hydroxylated α-cristobalite SiO2(101) (single silanols, 4.9 OH/nm²), band of the torsion of OH bonded to Si (mixed with the bend of OH bonded to Hf; the lower in wavenumber of 2 such; one mode per cell) at the reacting site after the step Hf-O-H* + InMe3 → Hf-O-InMe2* + CH4 (earlier: HfCl4 binds at O-H and loses Cl as HCl, then H2O replaces the grafted group's Cl with OH, releasing HCl (three times)), 1.6 nm² cell by DFT-PBEsol (remark: such values missed their lab check in r2SCAN+rVV10; noisy force constants; the product may have lower forms) → harmonic vibrational wavenumber ν̃ 870 cm⁻¹